DFT results

Formula; Space group; Method; Remark; N(E) within ~0.4 eV of E_F [states/eV per atom]
Al7Ge2Si7; P3m1; GGA-PBEsol; -; 0.297
Sn2Cu5Te7; C2; GGA-PBEsol; -; 0.271
PtRh5B6; R32, #155; GGA-PBEsol; -; 0.235
MoSn3Se8; Pmm2, #25; vdW-DF-cx; doubtful; 0.401